tetragonal ordered Ge0.5Si0.5HfSb (space group P-4m2) was studied in PET-OMat-S (machine-learned potential), where its shear modulus (Hill average) equals 62.22 GPa, its Young's modulus (Hill average) equals 155.0 GPa, its elastic constant C11 equals 153.3 GPa, its elastic constant C12 equals 82.80 GPa, its elastic constant C13 equals 64.64 GPa and its elastic constant C33 equals 184.4 GPa.
tetragonal BeMgSn2As4 (space group I-42m) was studied in PET-OMAD-S (machine-learned potential), where its shear modulus (Hill average) equals 26.79 GPa, its Young's modulus (Hill average) equals 69.28 GPa, its elastic constant C11 equals 84.51 GPa, its elastic constant C12 equals 45.22 GPa, its elastic constant C13 equals 43.78 GPa and its elastic constant C33 equals 70.31 GPa.
Within PET-OMat-S (machine-learned potential), tetragonal CaCuGaAl2 (space group I4mm) is found to have a shear modulus (Hill average) of 40.10 GPa, a Young's modulus (Hill average) of 100.7 GPa, an elastic constant C11 of 103.1 GPa, an elastic constant C12 of 42.00 GPa, an elastic constant C13 of 52.57 GPa and an elastic constant C33 of 120.5 GPa.
PbLu2O4 (space group Cmcm) was studied in MACE-MPA-0 (machine-learned potential) (remark: doubtful: the cell is unstable against strain in DFT), where its shear modulus (Hill average) equals 42.13 GPa, its Young's modulus (Hill average) equals 112.1 GPa, its Poisson's ratio (Hill average) equals 0.331, its longitudinal speed of sound in a polycrystal equals 4.077 km/s, its transverse speed of sound in a polycrystal equals 2.050 km/s and its elastic Debye temperature equals 279.4 K.
rhombohedral Sr4N2HCl (space group R-3m) was studied in PET-MAD-S 1.6 (machine-learned potential), where its shear modulus (Hill average) equals 35.72 GPa, its Young's modulus (Hill average) equals 85.11 GPa, its elastic constant C11 equals 102.6 GPa, its elastic constant C12 equals 26.37 GPa, its elastic constant C13 equals 18.19 GPa and its elastic constant C33 equals 85.70 GPa.
Within SevenNet-0 (machine-learned potential), tetragonal Hf2GaAs3 (space group P-4m2) is found to have a shear modulus (Hill average) of 28.98 GPa, a Young's modulus (Hill average) of 79.81 GPa, an elastic constant C11 of 170.4 GPa, an elastic constant C12 of 107.4 GPa, an elastic constant C13 of 73.24 GPa and an elastic constant C33 of 140.9 GPa.
triclinic ordered Co2AsPSe0.5S1.5 (space group P1) was studied in PET-OMat-S (machine-learned potential), where its shear modulus (Hill average) equals 100.9 GPa, its Young's modulus (Hill average) equals 243.1 GPa, its highest zone-centre vibration of the computed cell equals 404.5 cm⁻¹, its energy of mixing from Co4P4SeS3 and Co4As4SeS3 in the R3 structure equals 2.191 meV/atom, its Poisson's ratio (Hill average) equals 0.204 and its longitudinal speed of sound in a polycrystal equals 6.693 km/s.
NbPdPt (space group I4mm) was studied in PET-OMat-S (machine-learned potential), where its shear modulus (Hill average) equals 51.46 GPa, its Young's modulus (Hill average) equals 142.4 GPa and its Poisson's ratio (Hill average) equals 0.384.
Within PET-OMat-S (machine-learned potential), orthorhombic SrCaPdGa (space group Amm2) is found to have a shear modulus (Hill average) of 15.27 GPa, a Young's modulus (Hill average) of 39.19 GPa, a Poisson's ratio (Hill average) of 0.283, a longitudinal speed of sound in a polycrystal of 3.358 km/s, a transverse speed of sound in a polycrystal of 1.848 km/s and an elastic Debye temperature of 201.5 K.
trigonal GaAl5SbAs5 (space group P3m1) was studied in GGA-PBEsol, where its shear modulus (Hill average) equals 36.43 GPa, its Young's modulus (Hill average) equals 92.61 GPa, its elastic constant C11 equals 120.8 GPa, its elastic constant C12 equals 45.61 GPa and its elastic constant C13 equals 33.00 GPa.
cubic HfCu4Pt (space group F-43m) was studied in SevenNet-l3i5 (machine-learned potential), where its shear modulus (Hill average) equals 40.52 GPa, its Young's modulus (Hill average) equals 111.9 GPa, its elastic constant C11 equals 203.6 GPa, its elastic constant C12 equals 132.3 GPa, its elastic constant C44 equals 44.13 GPa and its Poisson's ratio (Hill average) equals 0.381.
CaGeF6 (space group Fm-3m) was studied in GGA-PBEsol, where its shear modulus (Hill average) equals 26.05 GPa, its Young's modulus (Hill average) equals 68.68 GPa, its energy relative to the R-3 structure equals 2.47 meV/atom and its Poisson's ratio (Hill average) equals 0.318.
Within GGA-PBEsol, rhombohedral AlB5N6 (space group R3) is found to have a shear modulus (Hill average) of 268.6 GPa, a Young's modulus (Hill average) of 635.9 GPa, an elastic constant C11 of 728.4 GPa, an elastic constant C12 of 182.1 GPa and an elastic constant C13 of 119.4 GPa.
Within Stillinger-Weber (force field), orthorhombic ordered Cd0.25Zn0.75Te0.5Se0.5 (space group Pmm2) is found to have a shear modulus (Hill average) of 28.03 GPa, a Young's modulus (Hill average) of 73.30 GPa, a highest zone-centre vibration of the computed cell of 308.9 cm⁻¹, an energy of mixing from CdZn3Se4 and CdZn3Te4 in the Pmm2 structure of 15.80 meV/atom, a Poisson's ratio (Hill average) of 0.308 and a longitudinal speed of sound in a polycrystal of 4.245 km/s.
Within SevenNet-l3i5 (machine-learned potential), TiCuZnAl (space group F-43m) is found to have a shear modulus (Hill average) of 23.46 GPa, a Young's modulus (Hill average) of 66.01 GPa, an elastic constant C11 of 127.6 GPa, an elastic constant C12 of 113.4 GPa, an elastic constant C44 of 49.17 GPa and a Poisson's ratio (Hill average) of 0.407.
trigonal ordered Al0.25Ga0.75P0.75Sb0.25 (space group P3m1) was studied in GFN1-xTB (tight binding), where its shear modulus (Hill average) equals 30.43 GPa, its Young's modulus (Hill average) equals 79.04 GPa, its elastic constant C11 equals 108.9 GPa, its elastic constant C12 equals 48.92 GPa, its elastic constant C13 equals 34.33 GPa and its elastic constant C33 equals 136.9 GPa.
Within PET-OMAD-S (machine-learned potential), orthorhombic LaZn4In (space group Cmmm) is found to have a shear modulus (Hill average) of 35.51 GPa, a Young's modulus (Hill average) of 91.57 GPa, a Poisson's ratio (Hill average) of 0.289, a longitudinal speed of sound in a polycrystal of 3.981 km/s, a transverse speed of sound in a polycrystal of 2.168 km/s and an elastic Debye temperature of 270.4 K.
Within PET-OMat-S (machine-learned potential), rhombohedral ordered MnS0.25Te0.75 (space group R3m) (remark: not the ground state) is found to have a shear modulus (Hill average) of 9.57 GPa, a Young's modulus (Hill average) of 25.80 GPa, an elastic constant C11 of 41.37 GPa, an elastic constant C12 of 18.29 GPa, an elastic constant C13 of 20.75 GPa and an elastic constant C33 of 54.04 GPa.
Within PET-OMat-S (machine-learned potential), tetragonal CaPtNiSi2 (space group I-4m2) is found to have a shear modulus (Hill average) of 39.72 GPa, a Young's modulus (Hill average) of 106.6 GPa, an elastic constant C11 of 177.7 GPa, an elastic constant C12 of 56.94 GPa, an elastic constant C13 of 90.02 GPa and an elastic constant C33 of 190.1 GPa.
Within PET-OMAD-S (machine-learned potential), CdGa4P4Se (space group R3m) is found to have a shear modulus (Hill average) of 38.54 GPa, a Young's modulus (Hill average) of 98.10 GPa, an elastic constant C11 of 128.4 GPa, an elastic constant C12 of 45.84 GPa, an elastic constant C13 of 37.02 GPa and an elastic constant C33 of 151.1 GPa.
Within r²SCAN, orthorhombic ordered Ga0.4Al0.6P (space group Imm2) is found to have a shear modulus (Hill average) of 54.41 GPa, a Young's modulus (Hill average) of 135.8 GPa, a Poisson's ratio (Hill average) of 0.248, a Vickers hardness (empirical estimate) of 8.215 GPa and a longitudinal speed of sound in a polycrystal of 7.290 km/s.
Within GGA-PBEsol, scheelite-type YVO4 (space group I41/a) is found to have a shear modulus (Hill average) of 60.68 GPa, a Young's modulus (Hill average) of 160.9 GPa, an energy relative to the I41/amd structure of 25.16 meV/atom, a Poisson's ratio (Hill average) of 0.326 and a longitudinal speed of sound in a polycrystal of 6.957 km/s. Experiment gives YVO4 (I41/amd) a Young's modulus of 133 GPa and a Poisson's ratio of 0.33 (single crystal, Nd-doped).
tetragonal ZnPbP2 (space group I-42d) was studied in GGA-PBEsol, where its shear modulus (Hill average) equals 33.93 GPa, its Young's modulus (Hill average) equals 86.59 GPa, its elastic constant C11 equals 92.92 GPa, its elastic constant C12 equals 50.17 GPa, its elastic constant C13 equals 49.36 GPa and its elastic constant C33 equals 96.12 GPa.
Within GGA-PBEsol, wurtzite GeC (space group P63mc) is found to have a shear modulus (Hill average) of 154.2 GPa, a Young's modulus (Hill average) of 362.3 GPa, a highest zone-centre vibration of the computed cell of 753.6 cm⁻¹, an energy of mixing from Ge and C in the P63/mmc structure of 342.4 meV/atom, a Poisson's ratio (Hill average) of 0.175 and a longitudinal speed of sound in a polycrystal of 8.131 km/s.